{"formula": "Ga₃Co₂", "sg": "P-3m1", "case": "neutral gallium-on-cobalt antisite (Ga_Co), Ga-rich limit, 30-atom supercell", "xc": "r²SCAN+SOC", "remark": "doubtful: it includes the strain energy of another functional's geometry", "formation enthalpy [eV]": -0.37}
{"formula": "Zn₄SbPN₆", "sg": "Cm", "xc": "MS-B86bl", "conduction-band effective mass [m_e]": 0.19}